| Formula | Space group | System | Functional | Volume [Å³ per atom] |
|---|---|---|---|---|
| GaAl3N4 | P3m1 | at 15 GPa | vdW-DF3-opt2 | 10 |
| CaIn₄Sb₂ | C2/m | - | vdW-DF3-opt2 | 27 |
| CaZn₃O₄ | P4̄3m | - | DFT (PBEsol) | 13 |
| PbGe₂Si₅ | I4̄2m | - | r2SCAN50 | 22 |
| Mg₅CdO₆ | P3̄m1 | - | PET-OMAD-S (machine-learned potential) | 10 |
| Pb₃SnS₄ | R3̄m | at 2 GPa | PBEsol0+SOC | 24 |
| TaVSn | Imma | - | DFT (r2SCAN) | 17 |
| Zr₄AsC₂S | P6̄m2 | - | DFT (r2SCAN) | 16 |
| ordered Sn₀.₂₅Si₀.₂₅Ge₀.₅ | R3m | -1.5% biaxial strain in the (0001) plane | SevenNet-l3i5 (machine-learned potential) | 25 |
| MgZrRuAu | P4mm | - | DFT (r2SCAN) | 18 |
| PtCdAg₂ | P4mm | - | MACE-MPA-0 (machine-learned potential) | 18 |
| SrAl2HfO6 | R3 | - | HISS | 10 |
| RbPbSbCl₆ | P312 | - | DFT (r2SCAN) | 36 |
| BaP | C2/m | - | PET-OMat-S (machine-learned potential) | 32 |
| RhCu2Al2 | P3m1 | - | DFT-LDA | 14 |
| LiAlPb₂O₆ | R3 | - | DFT (PBEsol) | 11 |